[PBEsol] VBa₂SbO₆ in Fm3̄m (remark: without LO-TO splitting): highest optical phonon frequency at Γ = 590 cm⁻¹
[r2SCAN] Al₂GaSc₂N₅ in I4̄m2 (remark: without LO-TO splitting): highest optical phonon frequency at Γ = 770 cm⁻¹
[HSE06] dicobalt nitride (Co₂N) in Pnnm, +1.8% shear strain between [001] and [100] (remark: without LO-TO splitting): highest optical phonon frequency at Γ = 647 cm⁻¹
[r2SCAN] Hg₂GeSiAs₄ in I4̄, -1% uniaxial strain along [001] (remark: without LO-TO splitting): highest optical phonon frequency at Γ = 368 cm⁻¹
[MACE-MPA-0 (machine-learned potential)] Zn₂La₂AsSbO₂ in P4mm, +2.4% biaxial strain in the (001) plane, other dimensions held (remark: without LO-TO splitting): highest optical phonon frequency at Γ = 393 cm⁻¹
[HSE06] β-magnesium silver antimonide (remark: without LO-TO splitting): highest optical phonon frequency at Γ = 211 cm⁻¹
[r2SCAN] InCaN in P4/nmm (remark: without LO-TO splitting): highest optical phonon frequency at Γ = 644 cm⁻¹
[SevenNet-0 (machine-learned potential)] Sn₂CdBeSbAs₃ in Cm, -3.6% biaxial strain in the (001) plane, other dimensions held (remark: without LO-TO splitting): highest optical phonon frequency at Γ = 472 cm⁻¹
[MEAM (force field)] MoPt2-type Pt₂V, +2% biaxial strain in the (001) plane, other dimensions held (remark: without LO-TO splitting): highest optical phonon frequency at Γ = 308 cm⁻¹
[r2SCAN] TaMn4Pt in F-43m (remark: doubtful; without LO-TO splitting): highest optical phonon frequency at Γ = 335 cm⁻¹
[r2SCAN] Al₂BaSiSe₆ in P1, +2.4% biaxial strain in the (010) plane, other dimensions held (remark: without LO-TO splitting): highest optical phonon frequency at Γ = 433 cm⁻¹
[PET-OMAD-S (machine-learned potential)] InSnSb in P63mc, +1.2% uniaxial strain along [0001] (remark: without LO-TO splitting): highest optical phonon frequency at Γ = 130 cm⁻¹
[r2SCAN] Al₃GaSbAs₃ in R3m (remark: without LO-TO splitting): highest optical phonon frequency at Γ = 370 cm⁻¹
[r2SCAN] Cr₃Ti in Immm (remark: without LO-TO splitting): highest optical phonon frequency at Γ = 355 cm⁻¹
[PET-OMAD-S (machine-learned potential)] Mo₃Ru₄Nb₂ in P3̄m1 (remark: without LO-TO splitting): highest optical phonon frequency at Γ = 233 cm⁻¹
[r2SCAN] Ge₄SnSSe₄ in R3m (remark: doubtful: it relaxed to a cell whose proportions differ from the given one's by over 8%; without LO-TO splitting): highest optical phonon frequency at Γ = 258 cm⁻¹
[MACE-MPA-0 (machine-learned potential)] Heusler AlCo₂Ta (remark: without LO-TO splitting): highest optical phonon frequency at Γ = 313 cm⁻¹
[PET-OMat-S (machine-learned potential)] MgRb₂CsCl₅ in Immm (remark: without LO-TO splitting): highest optical phonon frequency at Γ = 248 cm⁻¹
[vdW-DF2] PbHgF₆ in R3̄ (remark: without LO-TO splitting): highest optical phonon frequency at Γ = 446 cm⁻¹
[PET-MAD-S 1.6 (machine-learned potential)] Hg₅S₄Te in R3m (remark: without LO-TO splitting): highest optical phonon frequency at Γ = 274 cm⁻¹
[PET-OMat-S (machine-learned potential)] Co₄Nb₃TaLa₂ in C222 (remark: without LO-TO splitting): highest optical phonon frequency at Γ = 251 cm⁻¹
[PBEsol] Y2SnN2 in I4/mmm (remark: without LO-TO splitting): highest optical phonon frequency at Γ = 473 cm⁻¹
[MACE-MPA-0 (machine-learned potential)] TiK₂Cs₂Te₄ in C222 (remark: without LO-TO splitting): highest optical phonon frequency at Γ = 272 cm⁻¹
[PBEsol] SnPbBa₂Se₃S in Pm, +2% uniaxial strain along [001], other dimensions held (remark: without LO-TO splitting): highest optical phonon frequency at Γ = 189 cm⁻¹